Computed values

Calculations on tetragonal O2Os5TaTh2 (space group I4/mmm) with r2SCAN yield an E_form of -1.08 eV/atom.